Calculated properties

Q: What does r2SCAN meta-GGA give for Ta4Mn3Co [Pmmm]?
A: The atomic volume is 14.2 Å^3/atom.

Q: What does r²SCAN with spin–orbit coupling give for BiIMgO6 [P312]?
A: The valence-band spin splitting is 5 meV and the conduction band spin-splitting energy is 670 meV.